When ordered Sn0.5Ge0.5TiO3 [Pm] is calculated with r²SCAN+rVV10 (remark: doubtful: the cell and its end members may not have kept one structure), the ΔH_mix relative to SnTiO3 (P21/m) and GeTiO3 (P21/m) is 6.605 meV atom⁻¹.